Computed values

Q: What does HSE06 + SOC give for monoclinic PSiZn [No. 12]?
A: The intrinsic S at T = 300 K (DOS scattering model) is -98 μV/K.

Q: What does HSE06 + SOC give for hexagonal Ba₃ScTe₅ [No. 193]?
A: The intrinsic S at T = 600 K (DOS scattering model) is 28 μV/K and the intrinsic S at T = 900 K (DOS scattering model) is 36 μV/K.

Task: estimate the HSE06 + SOC result for orthorhombic BiGaS₃ [No. 40].
Answer: intrinsic S at T = 900 K (DOS scattering model) -996 μV/K

Task: estimate the HSE06 + SOC result for rhombohedral Li₈Pb₃ [No. 166].
Answer: intrinsic S at T = 300 K (DOS scattering model) -1 μV/K and intrinsic S at T = 600 K (DOS scattering model) -2 μV/K

Q: What does HSE06 + SOC give for trigonal Ge₂S₅Sb₂ [No. 164]?
A: The intrinsic S at T = 300 K (DOS scattering model) is 28 μV/K, the intrinsic S at T = 600 K (DOS scattering model) is 13 μV/K and the intrinsic S at T = 900 K (DOS scattering model) is 7 μV/K.

Task: estimate the HSE06 + SOC result for monoclinic AsBa₃N [No. 12].
Answer: intrinsic S at T = 900 K (DOS scattering model) 428 μV/K

Task: estimate the r²SCAN + SOC result for CHf₂In MAX phase (remark: The undoped crystal's own electrons and holes change the coefficient by 10 μV/K or more up to 10²¹ per cm³ at 300 K, up to 10²¹ at 600 K and up to 10²¹ at 900 K, and the second set's often at heavier doping and lower temperature too. Those values hang on the overlap, and on giving electrons and holes the same relaxation time. r2SCAN can close a real gap).
Answer: intrinsic S at T = 600 K (DOS scattering model) -4 μV/K and intrinsic S at T = 900 K (DOS scattering model) -4 μV/K

Task: estimate the r²SCAN + SOC result for orthorhombic P₅Tl [No. 26] (remark: The undoped crystal's own electrons and holes change the coefficient by 10 μV/K or more up to 10¹⁸ per cm³ at 900 K, and the second set's often at heavier doping and lower temperature too. Those values hang on the gap, and on giving electrons and holes the same relaxation time. r2SCAN usually makes a gap too narrow. HSE06 gives these bands a gap of 1.67 eV).
Answer: intrinsic S at T = 600 K (DOS scattering model) -822 μV/K

Q: What does r²SCAN + SOC give for Sr4SbNTe [Cmcm] (remark: The undoped crystal's own electrons and holes change the coefficient by 10 μV/K or more up to 10¹⁹ per cm³ at 900 K, and the second set's often at heavier doping and lower temperature too. Those values hang on the gap, and on giving electrons and holes the same relaxation time. r2SCAN usually makes a gap too narrow. HSE06 gives these bands a gap of 1.09 eV)?
A: The intrinsic S at T = 300 K (DOS scattering model) is -764 μV/K.

Task: estimate the r²SCAN + SOC result for BiInS2 [R-3m] (remark: The undoped crystal's own electrons and holes change the coefficient by 10 μV/K or more up to 10²¹ per cm³ at 300 K, up to 10²¹ at 600 K and up to 10²¹ at 900 K, and the second set's often at heavier doping and lower temperature too. Those values, of which some even have their sign reversed, hang on the overlap, and on giving electrons and holes the same relaxation time. r2SCAN can close a real gap. HSE06 gives these bands no gap).
Answer: intrinsic S at T = 600 K (DOS scattering model) 1 μV/K

Task: estimate the HSE06 + SOC result for tetragonal FePtSb₂Ti₂ [No. 122].
Answer: intrinsic S at T = 900 K (DOS scattering model) 544 μV/K

Q: What does r²SCAN + SOC give for rhombohedral CuK₅Sb₂ [No. 166] (remark: The undoped crystal's own electrons and holes change the coefficient by 10 μV/K or more up to 10¹⁸ per cm³ at 900 K, and the second set's often at heavier doping and lower temperature too. Those values hang on the gap, and on giving electrons and holes the same relaxation time. r2SCAN usually makes a gap too narrow. HSE06 gives these bands a gap of 1.34 eV)?
A: The intrinsic S at T = 600 K (DOS scattering model) is -1033 μV/K.

Task: estimate the HSE06 + SOC result for rhombohedral B₆C [No. 166].
Answer: intrinsic S at T = 300 K (DOS scattering model) -268 μV/K, intrinsic S at T = 600 K (DOS scattering model) -173 μV/K and intrinsic S at T = 900 K (DOS scattering model) -139 μV/K

Q: What does r²SCAN + SOC give for orthorhombic BaS₃ [No. 18] (remark: The undoped crystal's own electrons and holes change the coefficient by 10 μV/K or more up to 10¹⁸ per cm³ at 900 K, and the second set's often at heavier doping and lower temperature too. Those values hang on the gap, and on giving electrons and holes the same relaxation time. r2SCAN usually makes a gap too narrow. HSE06 gives these bands a gap of 1.98 eV)?
A: The intrinsic S at T = 600 K (DOS scattering model) is -1063 μV/K.

Q: What does HSE06 + SOC give for BaSr2Te3 [P-3m1]?
A: The intrinsic S at T = 900 K (DOS scattering model) is -235 μV/K.

Q: What does HSE06 + SOC give for rhombohedral BiScTe₃ [No. 160]?
A: The intrinsic S at T = 900 K (DOS scattering model) is 8 μV/K.

Q: What does HSE06 + SOC give for cubic GaIrMgTi [No. 216]?
A: The intrinsic S at T = 900 K (DOS scattering model) is 691 μV/K.

Task: estimate the r²SCAN + SOC result for tetragonal BiGa₂S₄ [No. 126].
Answer: intrinsic S at T = 900 K (DOS scattering model) 175 μV/K

Q: What does r²SCAN + SOC give for orthorhombic Ba₄OP₂ [No. 64] (remark: The undoped crystal's own electrons and holes change the coefficient by 10 μV/K or more up to 10¹⁸ per cm³ at 900 K, and the second set's often at heavier doping and lower temperature too. Those values hang on the gap, and on giving electrons and holes the same relaxation time. r2SCAN usually makes a gap too narrow. HSE06 gives these bands a gap of 1.58 eV)?
A: The intrinsic S at T = 600 K (DOS scattering model) is -1015 μV/K.

Q: What does r²SCAN + SOC give for Ca4In2N [I41/amd] (remark: The undoped crystal's own electrons and holes change the coefficient by 10 μV/K or more up to 10²⁰ per cm³ at 300 K, up to 10²¹ at 600 K and up to 10²¹ at 900 K, and the second set's often at heavier doping and lower temperature too. Those values hang on the overlap, and on giving electrons and holes the same relaxation time. r2SCAN can close a real gap. HSE06 gives these bands no gap)?
A: The intrinsic S at T = 600 K (DOS scattering model) is -9 μV/K and the intrinsic S at T = 900 K (DOS scattering model) is -8 μV/K.

Task: estimate the r²SCAN + SOC result for triclinic C₁₄H₁₂CdN₈S₂ [No. 2] (remark: The holes are so heavy that they may hop rather than move in bands, which the calculation assumes).
Answer: intrinsic S at T = 900 K (DOS scattering model) -923 μV/K

Task: estimate the r²SCAN + SOC result for monoclinic GeS₆Si₂ [No. 15].
Answer: intrinsic S at T = 900 K (DOS scattering model) -665 μV/K

Q: What does HSE06 + SOC give for SrYAgTe2Se [Cmcm]?
A: The intrinsic S at T = 600 K (DOS scattering model) is -48 μV/K.

Task: estimate the HSE06 + SOC result for hexagonal In₂Sr [No. 194].
Answer: intrinsic S at T = 600 K (DOS scattering model) 1 μV/K and intrinsic S at T = 900 K (DOS scattering model) 2 μV/K